formula & case & functional & remark & result \\
\hline
monoclinic O$_2$Zr & substitutional germanium on the zirconium site complexed with substitutional yttrium on the zirconium site, charge -1, atom: Ge with 6 O at 1.85 to 2.11 Å, part of the defect & r2SCAN & - & ground-state Bader charge of Ge 2.48 e \\
interstitial Ge atom in sp²-bonded a-BN & charge state +1, averaged over the lowest-energy site in each cell & r2SCAN & the glass is a bond-switching model; the guest binds to a flaw of the glass in some cells & net atomic charge of Ge from Bader analysis 0.95 e; net spin magnetization 1 μ_B \\